{"formula": "epsilon-Fe₅Al₈", "case": "point defect Ni_{Fe} (12-fold site), 1 in 10", "xc": "SOGGA11", "density of states within about 0.4 eV of the Fermi level [states/eV per atom]": 0.589, "spin polarisation near the Fermi level [%]": -47.42, "net spin moment of the cell [μB]": 12.59, "largest spin moment on one atom [μB]": 1.765}
{"formula": "hexagonal Zr₁₀Ga₃Bi₃", "sg": "#189", "case": "point defect Ta_{Zr} (next to 3 Bi, 3 Ga and 2 Zr), 10% Ta", "xc": "DFT (r2SCAN)", "density of states within about 0.4 eV of the Fermi level [states/eV per atom]": 0.580}
{"formula": "CoPd3Si4", "sg": "Pm", "case": "As substituting for Si (site 4 of 4), 1 in 16", "xc": "hybrid DFT (HSE06)", "density of states within about 0.4 eV of the Fermi level [states/eV per atom]": 0.213}
{"formula": "orthorhombic YRhPt", "sg": "#74", "case": "point defect V_{Pt}×, 36-atom cell", "xc": "DFT (r2SCAN)", "density of states within about 0.4 eV of the Fermi level [states/eV per atom]": 0.701}
{"formula": "rhombohedral Pt₃Cu₅", "sg": "#166", "xc": "r2SCAN+D3(BJ)", "density of states within about 0.4 eV of the Fermi level [states/eV per atom]": 0.479}
{"formula": "tetragonal NiAl₂O₄", "sg": "#141", "case": "point defect Ta_{Al}, 1 in 8", "xc": "rev-vdW-DF2", "density of states within about 0.4 eV of the Fermi level [states/eV per atom]": 0.373, "spin polarisation near the Fermi level [%]": -99.20, "net spin moment of the cell [μB]": 6, "largest spin moment on one atom [μB]": 1.409}
{"formula": "tetragonal Rh₃Cu₄", "sg": "#139", "case": "point defect Ag_{Rh} (next to 8 Cu and 4 Rh), 6.67% Ag", "xc": "DFT (PBEsol)", "density of states within about 0.4 eV of the Fermi level [states/eV per atom]": 0.915}
{"formula": "trigonal Hf₃ZrN₂", "sg": "#164", "case": "point defect Zrᵢ×, 36-atom cell", "xc": "r2SCAN+SOC", "density of states within about 0.4 eV of the Fermi level [states/eV per atom]": 0.497}
{"formula": "Ta2Ge", "sg": "Pnma", "case": "Al substituting for Ge, 1 in 8", "xc": "HISS", "density of states within about 0.4 eV of the Fermi level [states/eV per atom]": 0.254}
{"formula": "tetragonal PtNi₂Cu₃Al₆", "sg": "#107", "case": "point defect In_{Al} (next to 6 Al, 2 Cu, 4 Ni and 2 Pt), 8.33% In", "xc": "DFT (LDA)", "density of states within about 0.4 eV of the Fermi level [states/eV per atom]": 0.249}
{"formula": "cubic TaAl₇", "sg": "#225", "case": "point defect Al_{Ta}×, 64-atom cell", "xc": "SG4", "density of states within about 0.4 eV of the Fermi level [states/eV per atom]": 0.556}
{"formula": "monoclinic HfTiS₂Se₂", "sg": "#10", "xc": "DFT (LDA)", "density of states within about 0.4 eV of the Fermi level [states/eV per atom]": 0.234}
{"formula": "rhombohedral CdRhF₆", "sg": "#148", "xc": "DFT (PBEsol)", "density of states within about 0.4 eV of the Fermi level [states/eV per atom]": 0.617, "spin polarisation near the Fermi level [%]": -59.43, "largest spin moment on one atom [μB]": 0.580}
{"formula": "cubic Ti₃AuC", "sg": "#221", "xc": "DFT (r2SCAN)", "density of states within about 0.4 eV of the Fermi level [states/eV per atom]": 0.584}
{"formula": "La2Pd3InSi4", "sg": "P-4m2", "xc": "MS-PBEl", "density of states within about 0.4 eV of the Fermi level [states/eV per atom]": 0.318}
{"formula": "SrPdIn4", "sg": "P21/m", "xc": "SG4", "density of states within about 0.4 eV of the Fermi level [states/eV per atom]": 0.403}
{"formula": "Y2AuZn5", "sg": "P21/m", "case": "Al substituting for Zn (6-fold site), 1 in 20", "xc": "DFT (r2SCAN)", "density of states within about 0.4 eV of the Fermi level [states/eV per atom]": 0.499}
{"formula": "Au8In3", "sg": "C2/m", "xc": "TM", "density of states within about 0.4 eV of the Fermi level [states/eV per atom]": 0.302}
{"formula": "rhombohedral TaNb₅C₃", "sg": "#146", "case": "point defect V_{Nb}× (site 3 of 3), 36-atom cell", "xc": "DFT (r2SCAN)", "density of states within about 0.4 eV of the Fermi level [states/eV per atom]": 0.489}
{"formula": "hexagonal Ca₅Bi₃", "sg": "#193", "xc": "r2SCAN+SOC", "density of states within about 0.4 eV of the Fermi level [states/eV per atom]": 0.279}
{"formula": "monoclinic WMo₃C₂", "sg": "#3", "case": "point defect Moᵢ×, 24-atom cell", "xc": "DFT (PBEsol)", "density of states within about 0.4 eV of the Fermi level [states/eV per atom]": 0.535}
{"formula": "trigonal NbB₂", "sg": "#164", "case": "point defect Pb_{Nb}, 1 in 18", "xc": "r2SCAN+SOC", "density of states within about 0.4 eV of the Fermi level [states/eV per atom]": 0.333}
{"formula": "orthorhombic PtPdSi₂", "sg": "#26", "case": "point defect Ge_{Si} (next to 2 Pd, 4 Pt and 2 Si), 25% Ge", "xc": "BLYP", "density of states within about 0.4 eV of the Fermi level [states/eV per atom]": 0.264}
{"formula": "trigonal Ti₃FeS₆", "sg": "#163", "xc": "DFT (r2SCAN)", "density of states within about 0.4 eV of the Fermi level [states/eV per atom]": 0.473, "spin polarisation near the Fermi level [%]": -39.57, "largest spin moment on one atom [μB]": 3.434}
{"formula": "orthorhombic SnGe₁₁", "sg": "#21", "case": "point defect V_{Ge}× (site 1 of 5), 24-atom cell", "xc": "hybrid DFT (HSE06)", "density of states within about 0.4 eV of the Fermi level [states/eV per atom]": 0.143}
{"formula": "rhombohedral TiCu₃Te₃Se", "sg": "#160", "case": "point defect P_{Te}, 1 in 12", "xc": "DFT (r2SCAN)", "density of states within about 0.4 eV of the Fermi level [states/eV per atom]": 0.625}
{"formula": "tetragonal MgHfBi", "sg": "#139", "case": "point defect Zr_{Hf}, 1 in 10", "xc": "r2SCAN+SOC", "density of states within about 0.4 eV of the Fermi level [states/eV per atom]": 0.422}
{"formula": "tetragonal Nb₂Pd₉Sb", "sg": "#123", "xc": "MS-PBEl", "density of states within about 0.4 eV of the Fermi level [states/eV per atom]": 0.652}
{"formula": "BaPt4In6", "sg": "P-6m2", "xc": "optB88-vdW", "density of states within about 0.4 eV of the Fermi level [states/eV per atom]": 0.360}
{"formula": "tetragonal Ba₄Sr₅Ir", "sg": "#139", "case": "point defect V_{Ba}×, 30-atom cell", "xc": "HISS", "density of states within about 0.4 eV of the Fermi level [states/eV per atom]": 0.924}
{"formula": "Zr5AlSb3", "sg": "P63/mcm", "case": "neutral Zr-on-Al antisite, 36-atom cell", "xc": "r2SCAN+SOC", "density of states within about 0.4 eV of the Fermi level [states/eV per atom]": 0.519}
{"formula": "orthorhombic Y₃Sn₂Ge₂", "sg": "#63", "xc": "DFT (PBEsol)", "density of states within about 0.4 eV of the Fermi level [states/eV per atom]": 0.385, "energy of mixing from Y3Ge4 and Y3Sn4 in the Cmcm structure [meV/atom]": -2.230}